DFT results

r2SCAN predicts that orthorhombic Hg2NaCsF6 (Pmc21, no. 26) has a density of 6.47 g/cc, a decomposition energy (negative if stable) of 53 meV per atom and an E_coh of 2.92 eV/atom.
r2SCAN gives tetragonal V4Ba2KSi2N11 (P4bm, no. 100) a density of 4.17 g/cc, a decomposition energy (negative if stable) of 43 meV per atom and an E_coh of 5.40 eV/atom.